Simulation summary

[r²SCAN+rVV10] C3H6ClN3O4 [Cmc21]: ΔHf = -0.24 eV/atom
[r²SCAN+rVV10] BaGa2Te2S2 [#66]: electron effective mass me* along the c direction = 0.25 m0, me* along a = 0.51 m0, electron effective mass along b = 0.75 m0
[r²SCAN+rVV10] Cr3Te4 [C2/m]: Te-projected spin moment magnitude from a calculation with spin-orbit coupling = 0.19 μB, total ms (with SOC) = 10.05 μB per formula unit
[r²SCAN] Hf6TiSb2 [P-62m]: ⟨V_Bader⟩(Hf) = 19.0 Å3, ⟨V_Bader⟩(Ti) = 18.6 Å3, ⟨V_Bader⟩(Sb) = 30.6 Å3